Computed values

WMoSe2Te2 [P3m1] / optB88-vdW / hole effective mass (harmonic mean over directions) 1.105 mₑ